According to M06-SX, ZnCd5Se3Te2S (Pm) has a calculated band gap of 1.38 eV. At the HSE12s level, the (11-20) surface of IrCo4Ni3 (P3m1) (3.8 Å film) shows a calculated band gap of 0.00 eV. According to HSE06, the (100) surface of Nb2WMo8 (C2/m) (7.8 Å film) has a calculated band gap of 0.00 eV. At the v2-sregTM level, ordered ScTa0.5Nb0.5Ge (P-4m2) shows a calculated band gap of 0.00 eV.